DFT results

TbNiSb2 in P4/nmm | MACE-MPA-0 (machine-learned potential) | mean atomic volume 22.6 Å³/atom
Y3NiTe in P2_1/m | DFT (PBEsol) | mean atomic volume 25.0 Å³/atom
ordered InP0.6Sb0.4 in Imm2 | r2SCAN meta-GGA | mean atomic volume 29.2 Å³/atom
Hg2PoTe in P4/mmm | HSE06 hybrid DFT | mean atomic volume 29.2 Å³/atom
AuAg8 in I4/mmm | PET-OMAD-S (machine-learned potential) | mean atomic volume 16.6 Å³/atom
V2WSi2 in P4/mbm | r2SCAN meta-GGA | mean atomic volume 13.4 Å³/atom
Mo2VSnS8 in Imm2 | r²SCAN+D3(BJ) | mean atomic volume 18.9 Å³/atom
AuCu2Al3 in P4/mmm | DFT (PBEsol) | mean atomic volume 14.2 Å³/atom
Ag2Ga2SSe3 in C2 | DFT (PBEsol) | mean atomic volume 23.3 Å³/atom
InGa5TeSe3S2 in Cm | rev-vdW-DF2 | mean atomic volume 25.9 Å³/atom
Ba2TiSnO6 in Fm-3m | r2SCAN meta-GGA | mean atomic volume 13.4 Å³/atom
PtNi2Cu3 in Cm | MACE-MPA-0 (machine-learned potential) | mean atomic volume 12.4 Å³/atom